Calculations on Ba2TiSnS6 (R-3) with PET-OMat-S (machine-learned potential) (remark: doubtful: the cell and its end members may not have kept one structure) yield an alloy formation enthalpy from the R-3c parent compounds BaSnS$_3$ and BaTiS$_3$ of 26.25 meV per atom.